Computed values

Q: What does WC give for Ta2WC3 [P-3m1]?
A: The electronic density of states near the Fermi level (within about 0.2 eV) is 0.377 states/eV per atom.

Task: estimate the r2SCAN result for MgLu [Pm-3m].
Answer: electronic density of states near the Fermi level (within about 0.2 eV) 0.952 states/eV per atom and Fermi-surface average of vF 4.551 10⁵ m/s

Q: What does r2SCAN+SOC give for WC [Fm-3m]?
A: The electronic density of states near the Fermi level (within about 0.2 eV) is 0.530 states/eV per atom.

Task: estimate the PBEsol result for rock-salt ScN [Fm-3m] (at 15 GPa).
Answer: electronic density of states near the Fermi level (within about 0.2 eV) 0.037 states/eV per atom

Task: estimate the PBE+rVV10L result for Co4HfZrSi4 [C2/m] (-2.4% biaxial strain in the (001) plane, other dimensions held).
Answer: electronic density of states near the Fermi level (within about 0.2 eV) 0.487 states/eV per atom

Q: What does LDA give for CdAl [R-3m]?
A: The electronic density of states near the Fermi level (within about 0.2 eV) is 0.319 states/eV per atom.

Q: What does AM05 give for CSi3 [P-4m2]?
A: The electronic density of states near the Fermi level (within about 0.2 eV) is 0.141 states/eV per atom.

Q: What does MS2 give for a sheet of TiZrSe2Te2 (on the lattice of HfZrSe2Te2) (remark: doubtful)?
A: The electronic density of states near the Fermi level (within about 0.2 eV) is 0.171 states/eV per atom.

Q: What does PBEsol give for PtRhAl4 [P4/mmm] (+1.5% uniaxial strain along [100])?
A: The electronic density of states near the Fermi level (within about 0.2 eV) is 0.417 states/eV per atom, the strain-induced change in total energy is 2.792 meV atom⁻¹ and the uniaxial normal stress (compression negative) is 3.417 GPa.

Task: estimate the PBEsol result for WTiO4 [P-4m2].
Answer: electronic density of states near the Fermi level (within about 0.2 eV) 1.071 states/eV per atom, spin polarisation in the vicinity of the Fermi level 32.21 % and maximum site-projected spin moment 0.395 μB

Q: What does PBE give for Zr2Si3CGe4 [R3m] (remark: doubtful)?
A: The electronic density of states near the Fermi level (within about 0.2 eV) is 0.531 states/eV per atom.

Task: estimate the r2SCAN result for TiWRuAl2 [I4mm] (+2% uniaxial strain along [100]).
Answer: electronic density of states near the Fermi level (within about 0.2 eV) 0.687 states/eV per atom and uniaxial normal stress (compression negative) 2.373 GPa

Task: estimate the r2SCAN result for MgCAg3 [Pm-3m].
Answer: electronic density of states near the Fermi level (within about 0.2 eV) 0.153 states/eV per atom

Q: What does PBEsol give for NiVN2Br2 [P-6m2] (on the lattice of FeVN2Br2)?
A: The electronic density of states near the Fermi level (within about 0.2 eV) is 0.868 states/eV per atom, the spin polarisation in the vicinity of the Fermi level is -22.07 % and the maximum site-projected spin moment is 1.215 μB.

Q: What does PBEsol give for Mo6CoAg [Pm-3]?
A: The electronic density of states near the Fermi level (within about 0.2 eV) is 1.145 states/eV per atom, the spin polarisation in the vicinity of the Fermi level is -20.96 % and the maximum site-projected spin moment is 0.803 μB.

Q: What does PBE give for CdHgTe2 [P4/mmm] (+1.5% uniaxial strain along [001])?
A: The electronic density of states near the Fermi level (within about 0.2 eV) is 0.465 states/eV per atom.